With transition-state theory on HSE06-D3(BJ)//r²SCAN+rVV10, we obtain for Mo(CO)6 adsorbed on a full inhibitor layer of butyltrihydroxysilane (bound by Si(nBu)(OH)3 + NH2* → SiC4H11O3* + NH3; 3.4 per nm²) on amorphous Si3N4 surface with 4.3 NH2 nm⁻² and 4.3 NH nm⁻² (1.16 nm² supercell) (remark: not checked against measurements; one patch of a glass that a learned potential made; the slab has a lower form; with estimated vibrations) an activation energy of non-dissociative desorption at 250 °C (Arrhenius) of 0.42 eV, a log10 of the rate constant for non-dissociative desorption in s⁻¹ at 150 °C of 11.4, a log10 of the rate constant for non-dissociative desorption in s⁻¹ at 250 °C of 12.4 and a log10 of the rate constant for non-dissociative desorption in s⁻¹ at 350 °C of 13.0. Calculations on MoF6 adsorbed on amorphous HfO2 with 6.7 OH per nm² (1.19 nm² cell) with transition-state theory on r²SCAN+rVV10 (remark: not checked against measurements; includes a rearrangement of the surface; one patch of a glass that a learned potential made) yield an activation energy of non-dissociative desorption at 250 °C (Arrhenius) of 2.49 eV, a log10 of the frequency factor for molecular desorption in s⁻¹ at 250 °C of 17.5, a log10 of the rate constant for non-dissociative desorption in s⁻¹ at 150 °C of -12.2, a log10 of the rate constant for non-dissociative desorption in s⁻¹ at 250 °C of -6.5, a log10 of the rate constant for non-dissociative desorption in s⁻¹ at 350 °C of -2.7 and a log10 of the rate constant for non-dissociative desorption in s⁻¹ at 450 °C of 0.1. Calculations on MoCl5 adsorbed on a full inhibitor layer of (dimethylamino)dimethyl(octyl)silane (bound by SiMe2(nOct)(NMe2) + H* → SiC10H23* + C2H7N; 2.7 per nm²), less one molecule per cell, on a-Al2O3 (7.2 OH/nm²) (1.11 nm² supercell) with transition-state theory on optB88-vdW//r²SCAN+rVV10 (remark: not checked against measurements; energies may be too low, as the slab itself rearranged; it binds more strongly between the inhibitors; one patch of a glass that a learned potential made; rates may be too high at low temperature; the slab has a lower form; with estimated vibrations) yield an activation energy of non-dissociative desorption at 400 °C (Arrhenius) of 0.85 eV, a log10 of the rate constant for non-dissociative desorption in s⁻¹ at 250 °C of 8.4, a log10 of the rate constant for non-dissociative desorption in s⁻¹ at 400 °C of 10.2 and a log10 of the rate constant for non-dissociative desorption in s⁻¹ at 550 °C of 11.4. With transition-state theory on rev-vdW-DF2//r²SCAN+rVV10, we obtain for MoF6 adsorbed on a full inhibitor layer of butanethiol (bound by BuSH → C4H9* + S* + ½ H2; 2.7 per nm²), less one molecule per cell, on clean (110) facet of W (1.48 nm² supercell) (remark: not checked against measurements; with estimated vibrations) an activation energy of non-dissociative desorption at 400 °C (Arrhenius) of 2.59 eV, a log10 of the rate constant for non-dissociative desorption in s⁻¹ at 250 °C of -8.4, a log10 of the rate constant for non-dissociative desorption in s⁻¹ at 400 °C of -2.8 and a log10 of the rate constant for non-dissociative desorption in s⁻¹ at 550 °C of 0.7. With transition-state theory on r²SCAN+rVV10, we obtain for methoxo(methyl)bis(methylcyclopentadienyl)hafnium adsorbed on Cu2O(100) slab with 5.6 bridge-bonded OH per nm² (native Cu oxide model) (1.43 nm² supercell) (remark: not checked against measurements) an activation energy of non-dissociative desorption at 250 °C (Arrhenius) of 1.13 eV, a log10 of the frequency factor for molecular desorption in s⁻¹ at 250 °C of 19.6, a log10 of the rate constant for non-dissociative desorption in s⁻¹ at 150 °C of 6.2, a log10 of the rate constant for non-dissociative desorption in s⁻¹ at 250 °C of 8.7, a log10 of the rate constant for non-dissociative desorption in s⁻¹ at 350 °C of 10.5 and a log10 of the rate constant for non-dissociative desorption in s⁻¹ at 450 °C of 11.7. Calculations on (ethylcyclopentadienyl)(pyrrolyl)ruthenium adsorbed on a full inhibitor layer of bis(dimethylamino)dimethylsilane (bound by SiMe2(NMe2)2 + H* → SiC4H12N* + C2H7N; 2.1 per nm²), less one molecule per cell, on a-SiO2 (4.1 OH/nm²) (1.45 nm² supercell) with transition-state theory on HSE06-D3(BJ)//r²SCAN+rVV10 (remark: not checked against measurements; one patch of a glass that a learned potential made; the reference layer relaxed to a lower form; the slab has a lower form; with estimated vibrations) yield an activation energy of non-dissociative desorption at 250 °C (Arrhenius) of 1.10 eV, a log10 of the rate constant for non-dissociative desorption in s⁻¹ at 150 °C of 4.9, a log10 of the rate constant for non-dissociative desorption in s⁻¹ at 250 °C of 7.4 and a log10 of the rate constant for non-dissociative desorption in s⁻¹ at 350 °C of 9.1. Calculations on RuO4 adsorbed on a full inhibitor layer of butylamine (bound by BuNH2 → C4H10N* + ½ H2; 6.1 per nm²), less one molecule per cell, on clean (111) facet of Cu (1.48 nm² supercell) with transition-state theory on optB88-vdW//r²SCAN+rVV10 (remark: not checked against measurements; with estimated vibrations) yield an activation energy of non-dissociative desorption at 250 °C (Arrhenius) of 2.86 eV, a log10 of the rate constant for non-dissociative desorption in s⁻¹ at 150 °C of -17.0, a log10 of the rate constant for non-dissociative desorption in s⁻¹ at 250 °C of -10.5 and a log10 of the rate constant for non-dissociative desorption in s⁻¹ at 350 °C of -6.1. With transition-state theory on r²SCAN+rVV10, we obtain for octylphosphonic acid adsorbed on clean (100)-oriented TiN surface (1.78 nm² supercell) (remark: not checked against measurements; crowded by its periodic images; the adsorbed molecule has all but reacted) an activation energy of non-dissociative desorption at 250 °C (Arrhenius) of 2.17 eV, a log10 of the frequency factor for molecular desorption in s⁻¹ at 250 °C of 22.8, a log10 of the rate constant for non-dissociative desorption in s⁻¹ at 150 °C of -3.1, a log10 of the rate constant for non-dissociative desorption in s⁻¹ at 250 °C of 1.9, a log10 of the rate constant for non-dissociative desorption in s⁻¹ at 350 °C of 5.2 and a log10 of the rate constant for non-dissociative desorption in s⁻¹ at 450 °C of 7.6. Calculations on bis(ethylcyclopentadienyl)ruthenium adsorbed on a full inhibitor layer of C6H6 (bound by C6H6 → C6H6*; 2.5 per nm²), less one molecule per cell, on bare Ru(0001) (1.57 nm² cell) with transition-state theory on rev-vdW-DF2//r²SCAN+rVV10 (remark: not checked against measurements; with estimated vibrations) yield an activation energy of non-dissociative desorption at 250 °C (Arrhenius) of 0.65 eV, a log10 of the rate constant for non-dissociative desorption in s⁻¹ at 150 °C of 10.4, a log10 of the rate constant for non-dissociative desorption in s⁻¹ at 250 °C of 12.0 and a log10 of the rate constant for non-dissociative desorption in s⁻¹ at 350 °C of 13.0. With transition-state theory on optB88-vdW//r²SCAN+rVV10, we obtain for dicarbonyl(methylcyclopentadienyl)(nitrosyl)molybdenum adsorbed on a full inhibitor layer of bis(dimethylamino)dimethylsilane (bound by SiMe2(NMe2)2 → SiC6H17N2* + ½ H2; 2.0 per nm²) on clean (110) facet of Mo (1.54 nm² supercell) (remark: not checked against measurements; with estimated vibrations) an activation energy of non-dissociative desorption at 250 °C (Arrhenius) of 0.75 eV, a log10 of the rate constant for non-dissociative desorption in s⁻¹ at 150 °C of 9.0, a log10 of the rate constant for non-dissociative desorption in s⁻¹ at 250 °C of 10.7 and a log10 of the rate constant for non-dissociative desorption in s⁻¹ at 350 °C of 11.8. With transition-state theory on r²SCAN+rVV10, we obtain for MoF6 adsorbed on bare C54 TiSi2(001) surface (1.57 nm² supercell) (remark: not checked against measurements; a lower, reacted state exists; includes a rearrangement of the surface; the adsorbed molecule has a nearly broken bond; the slab has a lower form) an activation energy of non-dissociative desorption at 250 °C (Arrhenius) of 4.42 eV, a log10 of the frequency factor for molecular desorption in s⁻¹ at 250 °C of 17.9, a log10 of the rate constant for non-dissociative desorption in s⁻¹ at 150 °C of -34.8, a log10 of the rate constant for non-dissociative desorption in s⁻¹ at 250 °C of -24.7, a log10 of the rate constant for non-dissociative desorption in s⁻¹ at 350 °C of -17.9 and a log10 of the rate constant for non-dissociative desorption in s⁻¹ at 450 °C of -13.0. Calculations on bis(tert-butylimido)bis(dimethylamido)molybdenum adsorbed on model native oxide of Mo: a-MoO3, 4.1 OH nm⁻² (1.46 nm² supercell) with transition-state theory on HSE06-D3(BJ)//r²SCAN+rVV10 (remark: not checked against measurements; an electron probably moves on adsorption; one patch of a glass that a learned potential made; the adsorbed molecule is an ion) yield an activation energy of non-dissociative desorption at 250 °C (Arrhenius) of 1.63 eV, a log10 of the rate constant for non-dissociative desorption in s⁻¹ at 150 °C of 0.3, a log10 of the rate constant for non-dissociative desorption in s⁻¹ at 250 °C of 4.1, a log10 of the rate constant for non-dissociative desorption in s⁻¹ at 350 °C of 6.6 and a log10 of the rate constant for non-dissociative desorption in s⁻¹ at 450 °C of 8.4.